Formula & Space group & Case & Functional & Near-Fermi-level density of states (DOS, window half-width ≈ 0.2 eV) [states/eV per atom] \\
\hline
HfTiN2 & P4/nmm & (100) surface, 4.7 Å film & PBE & 0.530 \\
Sn4Pt & Ccce & - & r²SCAN+rVV10 & 0.282 \\
BiInIr (110) surface & F-43m & 4.6 Å thick & PBEsol & 0.632 \\
YSc2N3 (10-10) surface & P-3m1 & 8.5 Å thick & PBE & 0.378 \\